{"compound": "(201) GaTa3Ge4As surface", "space_group": "#5", "system": "slab: large", "method": "RPBE", "RPBE adsorption energy of H [eV]": -0.16, "RPBE adsorption energy of N [eV]": -0.56, "DFT-RPBE ΔΔE_ads(H − N) [eV]": 0.40}
{"compound": "(001) AlIn2Rh3 surface", "space_group": "#10", "method": "RPBE", "RPBE adsorption energy of H [eV]": -0.08}